Calculated properties

- Fe2In3 (P-3m1): MACE-MPA-0 (machine-learned potential) second-order elastic constant C11 74.04 GPa, second-order elastic constant C12 126.6 GPa, second-order elastic constant C13 41.19 GPa, second-order elastic constant C33 176.8 GPa, second-order elastic constant C44 27.72 GPa
- cubic RhPtMnHf (F4̄3m): r²SCAN (remark: doubtful: the cell is unstable against strain in DFT) second-order elastic constant C11 125.3 GPa, second-order elastic constant C12 215.7 GPa, second-order elastic constant C44 84.11 GPa
- tetragonal YLiO₂ (P4/nmm): MACE-MPA-0+D3(BJ) (machine-learned potential) second-order elastic constant C11 172.5 GPa, second-order elastic constant C12 58.42 GPa, second-order elastic constant C13 53.04 GPa, second-order elastic constant C33 214.4 GPa, second-order elastic constant C44 -29.62 GPa
- YAg2In2 (I4/mmm): PET-MAD-S 1.6 (machine-learned potential) second-order elastic constant C11 66.19 GPa, second-order elastic constant C12 87.78 GPa, second-order elastic constant C13 58.64 GPa, second-order elastic constant C33 115.8 GPa, second-order elastic constant C44 24.41 GPa
- tetragonal BiTi₂Nb₂Sb (I4mm): PET-MAD-S 1.6 (machine-learned potential) second-order elastic constant C11 94.51 GPa, second-order elastic constant C12 73.85 GPa, second-order elastic constant C13 73.73 GPa, second-order elastic constant C33 185.1 GPa, second-order elastic constant C44 -31.41 GPa
- cubic PbAgNi₂ (Fm3̄m): EAM (force field) second-order elastic constant C11 95.89 GPa, second-order elastic constant C12 98.57 GPa, second-order elastic constant C44 30.14 GPa
- HfSi3C2Ge2 (P-4m2): SevenNet-l3i5 (machine-learned potential) second-order elastic constant C11 180.5 GPa, second-order elastic constant C12 62.39 GPa, second-order elastic constant C13 106.5 GPa, second-order elastic constant C33 249.3 GPa, second-order elastic constant C44 -146.5 GPa
- Ni7AuIn4 (P-6m2): MACE-MPA-0 (machine-learned potential) second-order elastic constant C11 125.1 GPa, second-order elastic constant C12 225.7 GPa, second-order elastic constant C13 50.90 GPa, second-order elastic constant C33 237.8 GPa, second-order elastic constant C44 10.81 GPa